Task: estimate the RPBE result for NbN (niobium mononitride) in Fm3̄m (uniaxial strain εzz, z ⊥ (100), εxx = εyy = εxy = 0) (remark: in r2SCAN the structure is unstable, or nearly so, even before it's strained).
Answer: σ_true at 15% tensile strain 29.9 GPa and σ_true at 18% tensile strain 28.9 GPa

Task: estimate the r2SCAN result for an ordered alloy formed by replacing 1 out of every 8 Ti atoms with Sc in TiN (titanium mononitride) in Fm3̄m (neutral Ti7ScN8 cell of symmetry Fm-3m, in tension along [100], other stresses relaxed).
Answer: σ_true at 15% tensile strain 33.1 GPa, σ_true at 17.5% tensile strain 32.5 GPa and σ_true at 20% tensile strain 31.4 GPa